formula & symmetry & case & theory & result \\
\hline
monoclinic ScOI & C2/m, monoclinic & ε$_{biax}$ = -2% in the (100) plane & PET-MAD-S 1.6+D3(BJ) (machine-learned potential) & energy relative to the unstrained cell 9.204 meV/atom; mean in-plane stress, positive in tension -3.443 GPa \\
Y5Ti3N8 & R-3m & +1.6% uniaxial strain along [1-100] & DFT-HSE06 & theoretical band gap 0.00 eV \\